formula, symmetry, system, method, work function [eV]
(101̄0) hexagonal Nb₂YB₆ surface, P6/mmm, 18.8 Å thick film, hybrid DFT (HSE06), 5.15